First-principles data

Calculations on NaInI2O6 [Pc, #7] with DFT-r2SCAN (remark: doubtful: it includes the strain energy of another functional's geometry) yield an energy of formation of -0.59 eV/atom.

Calculations on Zn4AlVO8 [P2/m, #10] with DFT (LDA) (remark: doubtful: it includes the strain energy of another functional's geometry) yield an energy of formation of -2.17 eV/atom.

Calculations on VTiSi2 [Pmmm] with SCAN yield an energy of formation of -0.41 eV/atom.

With DFT-PBE, we obtain for Hf2Nb2TiC5 [I4mm, #107] (remark: doubtful: it includes the strain energy of another functional's geometry) an energy of formation of -0.81 eV/atom.

With DFT-PBE, we obtain for PtNi3Pb2Si2 [Pm, #6] an energy of formation of -0.23 eV/atom.

With DFT-PBE, we obtain for Pr6Mn23Bi [Fm-3m, #225] an energy of formation of 0.26 eV/atom.

With PET-OMat-S (machine-learned potential), we obtain for Cu2ZnGeTe4 [I-42m] an energy of formation of -0.19 eV/atom.

Calculations on Ge5As3 [Pm-3m, #221] with DFT-PBEsol (remark: doubtful: it includes the strain energy of another functional's geometry) yield an energy of formation of 0.11 eV/atom.

Calculations on AgMgAsS3 [Cc, #9] with MACE-MPA-0 (machine-learned potential) yield an energy of formation of -0.53 eV/atom.

Calculations on ScTaO4 [P-4m2, #115] with DFT-r2SCAN (remark: doubtful: it includes the strain energy of another functional's geometry) yield an energy of formation of -3.36 eV/atom.

Calculations on HfCo6Ge6 [P6/mmm] with SevenNet-0 (machine-learned potential) yield an energy of formation of -0.35 eV/atom.

With DFT-PBEsol, we obtain for Cs2Au2Br5F [Fmm2, #42] (remark: doubtful: it includes the strain energy of another functional's geometry) an energy of formation of -1.11 eV/atom.

Calculations on CrCo3Tl2Se4 [P-4m2, #115] with DFT-r2SCAN (remark: doubtful: it includes the strain energy of another functional's geometry) yield an energy of formation of -0.24 eV/atom.

Calculations on HfSnO4 [P21/m] (P21/m order with 60% unlike pairs) with LAK (remark: doubtful: it includes the strain energy of another functional's geometry) yield an energy of formation of -2.87 eV/atom.

Calculations on LiCuH2 [R-3m] (started as R-3m) with r²SCAN+D3(BJ) (remark: doubtful: it includes the strain energy of another functional's geometry) yield an energy of formation of -0.14 eV/atom.

With PBE+U, we obtain for Ca2VRuO6 [P21/c, #14] an energy of formation of -2.60 eV/atom.

With DFT (LDA), we obtain for Hg2ZnTe3 [C2, #5] (remark: doubtful: it includes the strain energy of another functional's geometry) an energy of formation of -0.12 eV/atom.

Calculations on In4Se3S [P3m1, #156] (P3m1 chemical order, 0% hetero-pairs) with DFT (LDA) yield an energy of formation of -0.54 eV/atom.

Calculations on Cu4In3Sn [Pmm2, #25] with PET-OMat-S (machine-learned potential) yield an energy of formation of 0.02 eV/atom.

Calculations on a 2D sheet of Mo3WTe8 with PET-OMat-S (machine-learned potential) yield an energy of formation of -0.22 eV/atom.

Calculations on Fe4Au2Ge2Si5 [C2/m, #12] with DFT-PBE yield an energy of formation of -0.19 eV/atom.

Calculations on InGaAs2 [P3m1, #156] with DFT-PBEsol yield an energy of formation of -0.22 eV/atom.

Calculations on Sc2InGaO6 [P-6m2] with DFT-PBEsol yield an energy of formation of -2.63 eV/atom.

Calculations on CdCl2 [R-3m] with DFT (LDA) yield an energy of formation of -1.27 eV/atom. Experimentally, it has a formation enthalpy of -92.149 kcal/mol (298 K).

Calculations on MgGe2ZnO4 [P3m1, #156] with DFT-PBE (remark: doubtful: it includes the strain energy of another functional's geometry) yield an energy of formation of -1.33 eV/atom.

With DFT-PBEsol, we obtain for Sc5AlN6 [C2/m, #12] an energy of formation of -1.90 eV/atom.

With DFT-PBEsol, we obtain for SbNbTe4 [P-6m2, #187] (remark: doubtful: it includes the strain energy of another functional's geometry) an energy of formation of -0.16 eV/atom.

With DFT (LDA), we obtain for MoSTe [P63mc, #186] an energy of formation of -0.70 eV/atom.

Calculations on Ba2LiGaO4 [P4/mmm] with SevenNet-0 (machine-learned potential) yield an energy of formation of -2.14 eV/atom.

Calculations on LuTaO4 [P1, #1] with DFT-r2SCAN (remark: doubtful: it includes the strain energy of another functional's geometry) yield an energy of formation of -3.45 eV/atom.

With r²SCAN+rVV10, we obtain for NbReS2Te2 [Pm] (remark: doubtful: it includes the strain energy of another functional's geometry) an energy of formation of -0.53 eV/atom.

Calculations on Sc4Y3N7 [C2/m] with DFT-PBEsol yield an energy of formation of -1.92 eV/atom.